{"compound": "indium(II) telluride", "space_group": "Fm3̄m", "system": "tungsten dopant on an indium site, site fraction 1/16", "method": "PET-MAD-S 1.6 (machine-learned potential)", "substitution energy E_sub [eV]": 2.53}
{"compound": "TaWGe2Si2", "space_group": "P4/mmm", "method": "PBEsol", "mean density of states in a window of roughly ±0.4 eV centred on EF [states/eV per atom]": 0.246}
{"compound": "TaCu", "space_group": "P4/nmm", "system": "(001) surface, 15.1 Å film", "method": "HSE03", "mean density of states in a window of roughly ±0.2 eV centred on EF [states/eV per atom]": 0.947}
{"compound": "(101) Ba4 P1 Sn1 surface", "space_group": "P4/mmm", "system": "18.2 Å thick layer", "method": "r2SCAN", "workfunction [eV]": 1.69}